Calculated properties

Formula & Symmetry & System & Method & Remark & Theoretical widest gap near the Fermi level [eV] & Theoretical gap between filled and empty levels [eV] \\
\hline
Ag2ClBr & P3m1 & - & GGA-PBEsol & - & 0.938 & 0.938 \\
ordered WS₁.₂₅Se₀.₇₅ & #156 & substitutional Mo impurity at the W site (Mo_{W}) (site 2 of 4), 1 of 12 replaced & PBE+D3(BJ) & - & 0.473 & 0.473 \\
ordered K₀.₅Na₀.₅I & #166 & substitutional Br impurity at the I site (Br_{I}), 1 of 14 replaced & HSE06@PBE & - & 4.743 & 4.743 \\
Al₃PAs₂ & #44 & neutral missing Al atom (v_{Al}) (next to 2 As and 2 P), supercell of 30 atoms & r2SCAN meta-GGA & doubtful: the moment doesn't fit the electron count, so bands are partly filled on this k-mesh & 1.347 & 0.000 \\